gas-phase ligand exchange MoO2(acac)2 + Si2H6 → MoH(O)2(acac) + CH3C(O)CHC(CH3)OSiH2SiH3, acac: acetylacetonate | transition-state theory with Eckart tunneling on PBE0-D3(BJ)//ωB97X-D3(BJ) (remark: not checked against measurements; part of the path wasn't followed, so the barrier may be higher) | log10 of the rate constant in cm³ molecule⁻¹ s⁻¹ (100 °C, high-pressure limit) -33.1 | log10 of the rate constant in cm³ molecule⁻¹ s⁻¹ (200 °C, high-pressure limit) -29.3 | log10 of the rate constant in cm³ molecule⁻¹ s⁻¹ (300 °C, high-pressure limit) -26.8 | log10 of the rate constant in cm³ molecule⁻¹ s⁻¹ (400 °C, high-pressure limit) -25.0
bimolecular gas-phase exchange TiF₄ + Si₂H₆ → TiHF₃ + SiH₃SiH₂F | transition-state theory with Eckart tunneling on PBE0-D3(BJ)//ωB97X-D3(BJ) (remark: not checked against measurements) | log10 of the rate constant in cm³ molecule⁻¹ s⁻¹ (100 °C, high-pressure limit) -28.7 | log10 of the rate constant in cm³ molecule⁻¹ s⁻¹ (200 °C, high-pressure limit) -25.5 | log10 of the rate constant in cm³ molecule⁻¹ s⁻¹ (300 °C, high-pressure limit) -23.4 | log10 of the rate constant in cm³ molecule⁻¹ s⁻¹ (400 °C, high-pressure limit) -21.9
WCl₅ + HCl abstraction channel of the gas-phase H + WCl₆ reaction | transition-state theory with Eckart tunneling on CCSD(T)//ωB97X-D3(BJ) (remark: not checked against measurements; a lower saddle may exist; strong spin-orbit coupling is left out; its basis overbinds saddles with such heavy atoms, so the barrier is probably too low) | log10 of the rate constant in cm³ molecule⁻¹ s⁻¹ (100 °C, high-pressure limit) -10.6 | log10 of the rate constant in cm³ molecule⁻¹ s⁻¹ (200 °C, high-pressure limit) -10.3 | log10 of the rate constant in cm³ molecule⁻¹ s⁻¹ (300 °C, high-pressure limit) -10.1 | log10 of the rate constant in cm³ molecule⁻¹ s⁻¹ (400 °C, high-pressure limit) -10.0
gas-phase abstraction Ru(C2H5)Cp(CO)2 + H → Ru(CH3CH)Cp(CO)2 + H2 | transition-state theory with Eckart tunneling on r2SCAN-D4//ωB97X-D3(BJ) (remark: not checked against measurements) | log10 of the rate constant in cm³ molecule⁻¹ s⁻¹ (100 °C, high-pressure limit) -9.5 | log10 of the rate constant in cm³ molecule⁻¹ s⁻¹ (200 °C, high-pressure limit) -9.7 | log10 of the rate constant in cm³ molecule⁻¹ s⁻¹ (300 °C, high-pressure limit) -9.8 | log10 of the rate constant in cm³ molecule⁻¹ s⁻¹ (400 °C, high-pressure limit) -9.9
gas-phase reaction Si(OCH3)3(CH2CH2CH3) + cyclo[OSiH2OSiH2] → Si(OCH3)2(CH2CH2CH3)(OSiH2OSiH2OCH3), second reactant: a molecular model of a siloxane ring of two Si; surface modeled: silica | transition-state theory with Eckart tunneling on PW6B95-D3(BJ)//ωB97X-D3(BJ) (remark: not checked against measurements; overstated, as the saddle lies below the reactants) | log10 of the rate constant in cm³ molecule⁻¹ s⁻¹ (100 °C, high-pressure limit) -15.6 | log10 of the rate constant in cm³ molecule⁻¹ s⁻¹ (200 °C, high-pressure limit) -15.7 | log10 of the rate constant in cm³ molecule⁻¹ s⁻¹ (300 °C, high-pressure limit) -15.8 | log10 of the rate constant in cm³ molecule⁻¹ s⁻¹ (400 °C, high-pressure limit) -15.8
gas-phase abstraction Ta((CH3)3CN)(N(CH3)2)3 + H → Ta((CH3)3CN)(CH3NCH2)(N(CH3)2)2 + H2 | transition-state theory with Eckart tunneling on PW6B95-D3(BJ)//ωB97X-D3(BJ) (remark: not checked against measurements) | log10 of the rate constant in cm³ molecule⁻¹ s⁻¹ (100 °C, high-pressure limit) -11.1 | log10 of the rate constant in cm³ molecule⁻¹ s⁻¹ (200 °C, high-pressure limit) -10.9 | log10 of the rate constant in cm³ molecule⁻¹ s⁻¹ (300 °C, high-pressure limit) -10.7 | log10 of the rate constant in cm³ molecule⁻¹ s⁻¹ (400 °C, high-pressure limit) -10.6
gas-phase ligand exchange Ir(acac)(CO)2 + Al(C2H5)3 → Ir(C2H5)(CO)2 + Al(C2H5)2(acac), acac: acetylacetonate | transition-state theory with Eckart tunneling on ωB97M-V//ωB97X-D3(BJ) (remark: not checked against measurements; overstated, as the saddle lies below the reactants) | log10 of the rate constant in cm³ molecule⁻¹ s⁻¹ (100 °C, high-pressure limit) -14.9 | log10 of the rate constant in cm³ molecule⁻¹ s⁻¹ (200 °C, high-pressure limit) -15.2 | log10 of the rate constant in cm³ molecule⁻¹ s⁻¹ (300 °C, high-pressure limit) -15.4 | log10 of the rate constant in cm³ molecule⁻¹ s⁻¹ (400 °C, high-pressure limit) -15.5
gas-phase oxidative addition RhCp + H2O → RhHCp(OH) | transition-state theory with Eckart tunneling on PW6B95-D3(BJ)//ωB97X-D3(BJ) (remark: the same calculation in ωB97M-V missed its lab check on rates; needs a change of spin, so may be far slower; may be far slower at low pressure) | log10 of the rate constant in cm³ molecule⁻¹ s⁻¹ (100 °C, singlet path, high-pressure limit) -18.0 | log10 of the rate constant in cm³ molecule⁻¹ s⁻¹ (200 °C, singlet path, high-pressure limit) -17.0 | log10 of the rate constant in cm³ molecule⁻¹ s⁻¹ (300 °C, singlet path, high-pressure limit) -16.3 | log10 of the rate constant in cm³ molecule⁻¹ s⁻¹ (400 °C, singlet path, high-pressure limit) -15.8
gas-phase protolysis Ru(EtCp)2 + HCl → Ru(EtCp)Cl + EtCpH, EtCpH: 1-ethylcyclopentadiene | transition-state theory with Eckart tunneling on PW6B95-D3(BJ)//ωB97X-D3(BJ) (remark: the same calculation in ωB97M-V missed its lab check on rates) | log10 of the rate constant in cm³ molecule⁻¹ s⁻¹ (100 °C, high-pressure limit) -32.5 | log10 of the rate constant in cm³ molecule⁻¹ s⁻¹ (200 °C, high-pressure limit) -27.6 | log10 of the rate constant in cm³ molecule⁻¹ s⁻¹ (300 °C, high-pressure limit) -25.0 | log10 of the rate constant in cm³ molecule⁻¹ s⁻¹ (400 °C, high-pressure limit) -23.2
gas-phase reaction MoOF4 + HOSiH2OSiH2OH → Mo(OSiH2OSiH2OH)(OH)F4, path: proton relay through the neighboring OH; second reactant: a molecular model of a pair of neighbouring silanols; surface modeled: silica | transition-state theory with Eckart tunneling on PBE0-D3(BJ)//ωB97X-D3(BJ) (remark: not checked against measurements; the direct proton transfer may be lower) | log10 of the rate constant in cm³ molecule⁻¹ s⁻¹ (100 °C, high-pressure limit) -23.2 | log10 of the rate constant in cm³ molecule⁻¹ s⁻¹ (200 °C, high-pressure limit) -21.8 | log10 of the rate constant in cm³ molecule⁻¹ s⁻¹ (300 °C, high-pressure limit) -20.9 | log10 of the rate constant in cm³ molecule⁻¹ s⁻¹ (400 °C, high-pressure limit) -20.2
bimolecular gas-phase insertion step SiF₂ + BCl₃ → BCl₂SiClF₂ | transition-state theory with Eckart tunneling on PBE0-D3(BJ)//ωB97X-D3(BJ) (remark: the same calculation in ωB97M-V missed its lab check on rates; may be far slower at low pressure) | log10 of the rate constant in cm³ molecule⁻¹ s⁻¹ (100 °C, high-pressure limit) -14.4 | log10 of the rate constant in cm³ molecule⁻¹ s⁻¹ (200 °C, high-pressure limit) -14.3 | log10 of the rate constant in cm³ molecule⁻¹ s⁻¹ (300 °C, high-pressure limit) -14.2 | log10 of the rate constant in cm³ molecule⁻¹ s⁻¹ (400 °C, high-pressure limit) -14.1
gas-phase reaction Si(CH3)3(N(CH3)2) + Si(NH2)(OSiH3)3 → Si(CH3)3(NHSi(OSiH3)3) + HN(CH3)2, second reactant: a molecular model of an amino group on oxide; surface modeled: silicon oxynitride | transition-state theory with Eckart tunneling on ωB97M-V//ωB97X-D3(BJ) (remark: not checked against measurements) | log10 of the rate constant in cm³ molecule⁻¹ s⁻¹ (100 °C, high-pressure limit) -32.1 | log10 of the rate constant in cm³ molecule⁻¹ s⁻¹ (200 °C, high-pressure limit) -29.1 | log10 of the rate constant in cm³ molecule⁻¹ s⁻¹ (300 °C, high-pressure limit) -27.1 | log10 of the rate constant in cm³ molecule⁻¹ s⁻¹ (400 °C, high-pressure limit) -25.7
gas-phase reaction SiCl3(CH2CH2CH3) + Si(OOH)(OSiH3)3 → Si(OSiH3)3(OOSiCl2(CH2CH2CH3)) + HCl, second reactant: a molecular model of a hydroperoxide; surface modeled: silica | transition-state theory with Eckart tunneling on PBE0-D3(BJ)//ωB97X-D3(BJ) (remark: not checked against measurements) | log10 of the rate constant in cm³ molecule⁻¹ s⁻¹ (100 °C, high-pressure limit) -28.5 | log10 of the rate constant in cm³ molecule⁻¹ s⁻¹ (200 °C, high-pressure limit) -26.2 | log10 of the rate constant in cm³ molecule⁻¹ s⁻¹ (300 °C, high-pressure limit) -24.7 | log10 of the rate constant in cm³ molecule⁻¹ s⁻¹ (400 °C, high-pressure limit) -23.6
the gas-phase silylation SiHCl3 + SiHCl3 → Si2Cl6 + H2 | transition-state theory with Eckart tunneling on CCSD(T)//ωB97X-D3(BJ) (remark: not checked against measurements) | log10 of the rate constant in cm³ molecule⁻¹ s⁻¹ (100 °C, high-pressure limit) -57.4 | log10 of the rate constant in cm³ molecule⁻¹ s⁻¹ (200 °C, high-pressure limit) -48.6 | log10 of the rate constant in cm³ molecule⁻¹ s⁻¹ (300 °C, high-pressure limit) -42.7 | log10 of the rate constant in cm³ molecule⁻¹ s⁻¹ (400 °C, high-pressure limit) -38.5
the gas-phase ligand exchange Ir(C2H4)2Cp + AlCl3 → Ir(C2H4)2Cl + AlCpCl2 | transition-state theory with Eckart tunneling on PW6B95-D3(BJ)//ωB97X-D3(BJ) (remark: not checked against measurements; in ωB97M-V at 300 °C it's limited by the products' separation, so only an upper bound; a lower saddle may exist; the pair may be trapped as a complex) | log10 of the rate constant in cm³ molecule⁻¹ s⁻¹ (100 °C, high-pressure limit) -29.7 | log10 of the rate constant in cm³ molecule⁻¹ s⁻¹ (200 °C, high-pressure limit) -25.1 | log10 of the rate constant in cm³ molecule⁻¹ s⁻¹ (300 °C, high-pressure limit) -22.1 | log10 of the rate constant in cm³ molecule⁻¹ s⁻¹ (400 °C, high-pressure limit) -19.9
formation of WO(OH)Cl₂I from WO₂Cl₂ and HI via gas-phase addition | transition-state theory with Eckart tunneling on PW6B95-D3(BJ)//ωB97X-D3(BJ) (remark: not checked against measurements; part of the path wasn't followed, so the barrier may be higher; may be far slower at low pressure) | log10 of the rate constant in cm³ molecule⁻¹ s⁻¹ (100 °C, high-pressure limit) -19.4 | log10 of the rate constant in cm³ molecule⁻¹ s⁻¹ (200 °C, high-pressure limit) -18.3 | log10 of the rate constant in cm³ molecule⁻¹ s⁻¹ (300 °C, high-pressure limit) -17.4 | log10 of the rate constant in cm³ molecule⁻¹ s⁻¹ (400 °C, high-pressure limit) -16.8
gas-phase reaction HfCpCl3 + SiH3OH → Hf(OSiH3)Cl3 + CpH, second reactant: a molecular model of a lone silanol, in its smallest model; surface modeled: silica | transition-state theory with Eckart tunneling on ωB97M-V//ωB97X-D3(BJ) (remark: not checked against measurements) | log10 of the rate constant in cm³ molecule⁻¹ s⁻¹ (100 °C, high-pressure limit) -24.7 | log10 of the rate constant in cm³ molecule⁻¹ s⁻¹ (200 °C, high-pressure limit) -22.8 | log10 of the rate constant in cm³ molecule⁻¹ s⁻¹ (300 °C, high-pressure limit) -21.4 | log10 of the rate constant in cm³ molecule⁻¹ s⁻¹ (400 °C, high-pressure limit) -20.5
gas-phase ligand exchange TiCpCl3 + AlH3 → TiHCpCl2 + AlH2Cl | transition-state theory with Eckart tunneling on r2SCAN-D4//ωB97X-D3(BJ) (remark: not checked against measurements; in ωB97M-V at 300 °C it's limited by collisions, so only an upper bound; overstated, as the saddle lies below the reactants) | log10 of the rate constant in cm³ molecule⁻¹ s⁻¹ (100 °C, high-pressure limit) -9.5 | log10 of the rate constant in cm³ molecule⁻¹ s⁻¹ (200 °C, high-pressure limit) -9.4 | log10 of the rate constant in cm³ molecule⁻¹ s⁻¹ (300 °C, high-pressure limit) -9.4 | log10 of the rate constant in cm³ molecule⁻¹ s⁻¹ (400 °C, high-pressure limit) -9.6
bimolecular gas-phase exchange ReCl₅ + Si₂H₆ → ReHCl₄ + SiH₃SiH₂Cl | transition-state theory with Eckart tunneling on r2SCAN-D4//ωB97X-D3(BJ) (remark: not checked against measurements; strong spin-orbit coupling is left out) | log10 of the rate constant in cm³ molecule⁻¹ s⁻¹ (100 °C, high-pressure limit) -20.9 | log10 of the rate constant in cm³ molecule⁻¹ s⁻¹ (200 °C, high-pressure limit) -19.5 | log10 of the rate constant in cm³ molecule⁻¹ s⁻¹ (300 °C, high-pressure limit) -18.6 | log10 of the rate constant in cm³ molecule⁻¹ s⁻¹ (400 °C, high-pressure limit) -17.9
gas-phase oxidative addition Ir(C2H4)Cp + NH3 → IrH(C2H4)(NH2)Cp | transition-state theory with Eckart tunneling on ωB97M-V//ωB97X-D3(BJ) (remark: this method missed its lab check on rates; overstated, as the saddle lies below the reactants; may be far slower at low pressure) | log10 of the rate constant in cm³ molecule⁻¹ s⁻¹ (100 °C, high-pressure limit) -13.6 | log10 of the rate constant in cm³ molecule⁻¹ s⁻¹ (200 °C, high-pressure limit) -13.6 | log10 of the rate constant in cm³ molecule⁻¹ s⁻¹ (300 °C, high-pressure limit) -13.5 | log10 of the rate constant in cm³ molecule⁻¹ s⁻¹ (400 °C, high-pressure limit) -13.5
gas-phase reaction SiCl₄ + N₂H₄ → SiCl₃NHNH₂ + HCl | transition-state theory with Eckart tunneling on r2SCAN-D4//ωB97X-D3(BJ) (remark: the same calculation in ωB97M-V missed its lab check on rates) | log10 of the rate constant in cm³ molecule⁻¹ s⁻¹ (100 °C, high-pressure limit) -20.9 | log10 of the rate constant in cm³ molecule⁻¹ s⁻¹ (200 °C, high-pressure limit) -19.4 | log10 of the rate constant in cm³ molecule⁻¹ s⁻¹ (300 °C, high-pressure limit) -18.5 | log10 of the rate constant in cm³ molecule⁻¹ s⁻¹ (400 °C, high-pressure limit) -17.8
gas-phase ligand exchange Rh(C2H4)2Cp + Al(CH3)3 → Rh(C2H4)2(CH3) + Al(CH3)2Cp | transition-state theory with Eckart tunneling on r2SCAN-D4//ωB97X-D3(BJ) (remark: not checked against measurements) | log10 of the rate constant in cm³ molecule⁻¹ s⁻¹ (100 °C, high-pressure limit) -26.9 | log10 of the rate constant in cm³ molecule⁻¹ s⁻¹ (200 °C, high-pressure limit) -24.6 | log10 of the rate constant in cm³ molecule⁻¹ s⁻¹ (300 °C, high-pressure limit) -23.2 | log10 of the rate constant in cm³ molecule⁻¹ s⁻¹ (400 °C, high-pressure limit) -22.1
gas-phase reaction Co(CH₂CHCH₂)(CO)₃ + HCl → CoCl(CO)₃ + CH₃CHCH₂ | transition-state theory with Eckart tunneling on ωB97M-V//ωB97X-D3(BJ) (remark: this method missed its lab check on rates; needs a change of spin, so may be far slower) | log10 of the rate constant in cm³ molecule⁻¹ s⁻¹ (100 °C, triplet path, high-pressure limit) -21.0 | log10 of the rate constant in cm³ molecule⁻¹ s⁻¹ (200 °C, triplet path, high-pressure limit) -18.9 | log10 of the rate constant in cm³ molecule⁻¹ s⁻¹ (300 °C, triplet path, high-pressure limit) -17.5 | log10 of the rate constant in cm³ molecule⁻¹ s⁻¹ (400 °C, triplet path, high-pressure limit) -16.5
SiBr₃ + HBr abstraction channel of the gas-phase H + SiBr₄ reaction | transition-state theory with Eckart tunneling on ωB97M-V//ωB97X-D3(BJ) | log10 of the rate constant in cm³ molecule⁻¹ s⁻¹ (100 °C, high-pressure limit) -17.1 | log10 of the rate constant in cm³ molecule⁻¹ s⁻¹ (200 °C, high-pressure limit) -15.6 | log10 of the rate constant in cm³ molecule⁻¹ s⁻¹ (300 °C, high-pressure limit) -14.6 | log10 of the rate constant in cm³ molecule⁻¹ s⁻¹ (400 °C, high-pressure limit) -13.8